Formula	Symmetry	Method	Average distance from Zr to its 5 nearest neighbors [Å]
ZrTaSi₂C₄	P1	r2SCAN	2.268